Simulation summary

When Ru (0001)/wurtzite-type BeO (10−10) is calculated with r²SCAN+rVV10 with HSE06 band edges, the n-type barrier height is 5.46 eV.